Ti11GeSi4 [I422], neutral Ti vacancy, Ti-rich; r²SCAN; formation energy 0.15 eV
KNbO₆Te [Ima2, No. 46], neutral v_O center, in the oxygen-rich limit; HSE; formation energy 2.10 eV